With r2SCAN meta-GGA, we obtain for Ta4CoSi (space group Cmme, No. 67) a volume of 15.7 Å3/atom.